Compound	Symmetry	Functional	Result
CoTbSi3	I4mm	r2SCAN meta-GGA	shear modulus G 78.5 GPa; Young's modulus 197 GPa; negative ratio of transverse to axial strain 0.25; volumetric mass density 6.48 g/cc; modulus of hydrostatic compression 132 GPa; elastic anisotropy (universal index) 0.02
TaMoGaC	P-6m2	r2SCAN meta-GGA	CIE 1976 lightness 76; CIELAB red-green coordinate a* -2; b* (CIELAB color) 2; C* (CIELAB color) 3
AlY6Se3	P21/m	r2SCAN+rVV10	volume per atom 26.4 Å3/atom
TaTl2LiS4	C2	r2SCAN+rVV10 shifted to the HSE06 gap	n(0) 2.53; electronic dielectric constant 6.38; refractive index n (λ = 589 nm) 2.75; long-wavelength birefringence 0.044; birefringence value (Δn) at λ = 589 nm 0.053; direct absorption onset at α = 1 μm⁻¹ 2.82 eV
SrSb2F12	P-1	r2SCAN+rVV10	K0 28 GPa
ordered Ba2AsI0.5Cl0.5	P2/m	r2SCAN+rVV10 shifted to the HSE06 gap	calculated absorption onset relative to the band gap 0.10 eV; direct absorption onset at α = 10 μm⁻¹ 2.44 eV; direct absorption coefficient at 589 nm 7.0 per μm; limiting efficiency of a 0.5-micrometre-thick solar cell based on the direct absorption spectrum 26.6 %
Mn2La2Ge2C	C2/m	r2SCAN meta-GGA	magnetic moment per atom 0.00 Bohr magnetons per atom
Rb2OsBr6	I4/mmm	r2SCAN+rVV10	critical temperature for antiferromagnetic order 85 K; molecular-field ordering temperature 111 K; Curie-Weiss temperature θCW -111 K; spin wave (SW) bandwidth WSW 29 meV; fastest spin-wave speed 22 km s⁻¹; minimum magnon velocity v_min 16 km s⁻¹
MnSrAsF	P4/nmm	r2SCAN meta-GGA	main component Vzz of the EFG tensor at F 0.50 ×10²¹ V/m²; quadrupole asymmetry parameter for fluorine 0.00
Ga2Mg2S5	P-3m1	r2SCAN with spin–orbit coupling	valence-band spin splitting 0.00 meV; α (VB spin splitting) 0.00 eV Å; spin splitting ΔCB 0.00 meV; linear spin-splitting coefficient of the conduction band 0.00 eV Å
Mn4AgS8	F-43m	HSE06 hybrid DFT	calculated bandgap Eg for a single spin orientation 1.81 eV
Mg3Eu2H10	C2/m	r2SCAN meta-GGA	effective electron mass in the b direction 0.52 mₑ; CB effective mass me* at 10° from the a* direction 0.67 mₑ; me* at 10° from c 1.1 mₑ
ZnCuBa2O4	P4/mmm	r2SCAN+U	largest sphere-integrated spin magnetic moment 0.57 μB
KCd2Zn2P3	R-3m	r2SCAN meta-GGA	reflectivity (450 nm) 35 %; reflectivity (550 nm) 32 %; reflectivity (633 nm) 31 %; reflectivity (650 nm) 31 %
Fe2Ca2O7	Imma	r2SCAN+U	volume per atom 11.0 Å3/atom
Hf2Ba3Se7	Cmmm	HSE06 hybrid DFT	calculated minimum direct band gap 1.09 eV; bandgap calculated with spin–orbit coupling (SOC) 0.91 eV; calculated lowest direct bandgap including spin-orbit interaction 0.91 eV